Computed values

We ran DFT-LDA on orthorhombic RuOsB4 (Pmm2, no. 25) and found that its TDDFT absorption depth at 30.4 nm is 23.8 nm, its TDDFT absorption depth at 58.4 nm is 5.4 nm, its R(30.4 nm) from TDDFT is 1.47 % and its R(58.4 nm) from TDDFT is 34.1 %.